tetragonal Zn3BeCu4 (P4/mmm, #123) by DFT (r2SCAN) → magnetization M 0.0 μB/atom
monoclinic AuCuAs2Te2 (Cc, #9), temperature: 600, bands: hse06, carriers: electrons, doping: 19 by phonons at Γ and the response to a field (r2SCAN+rVV10) → static relative permittivity supplied to AMSET 30.4, effective phonon energy for polar optical scattering 13 meV
RbLi6SbO6 (R-3m) by DFT (r2SCAN) → magnetization M 0.0 μB/atom
triclinic AlLiGe6(01-1) (P-1, #2) by r2SCAN+rVV10 → ionization potential (IP) 4.4 eV
YIrTeO6 (P312), temperature: 300 by Boltzmann equation in PET-MAD, on a structure that the potential relaxed and DFT didn't → coherence fraction κ_C/κ_L at 300 K (MLIP, BTE) 1.63 %, relative contribution of four-phonon processes to the scattering of heat-carrying modes at 300 K, from the Boltzmann transport equation with a machine-learned potential 3.6 %, mean free path above which phonons carry half of the heat at 300 K (Boltzmann transport, machine-learned potential) 40.9 nm, κ_ph(300 K) along a from Boltzmann transport with a machine-learned force field 10.84 W/m·K, κ_lat along the b axis at 300 K from the phonon Boltzmann equation with a machine-learned potential 10.84 W/m·K, MLIP-based BTE lattice thermal conductivity along c at 300 K 6.93 W/m·K
MoO3 (Pbcn), (001) surface by DFT (r2SCAN) → ionization potential (IP) 8.0 eV [lab value: MoO3 (Pnma): ionisation energy 9.5 eV]
monoclinic NbCo2La3O9 (P2_1/c, #14) by r2SCAN+U → density 6.63 g/cm³, energy relative to competing phases 2 meV per atom
orthorhombic Ac3GeSe2 (Immm, #71) by r2SCAN+rVV10 → density 7.74 g/cm³, energy relative to competing phases -16 meV per atom, atomization energy per atom 5.34 eV per atom, DOS at E_F 0.30 per eV per atom